Calculated properties

1. GaAlBN3 in P3m1, at 3 GPa: LAK theoretical smallest direct gap 4.242 eV
2. TaW2N3 in Amm2, +3% biaxial strain in the (100) plane: MACE-MPA-0 (machine-learned potential) volume 11 Å³/atom
3. corundum vanadium sesquioxide in R-3c, -1% biaxial strain in the (10-10) plane: r2SCAN (remark: doubtful: the cells may be in different spin or electronic states, so their differences needn't come from the stated change) density of states within about 0.2 eV of the Fermi level 0.469 states/eV per atom, spin polarisation near the Fermi level 36.24 %, largest spin moment on one atom 1.206 μB [measured: unstrained V2O3 (R-3c): ordered moment 1.2 μB (for V)]
4. CaMnInF7 in C2/c: PBE+U lattice constant a 8.726 Å, lattice constant b 10.67 Å, lattice constant c 7.538 Å, β of the conventional cell 118.5 °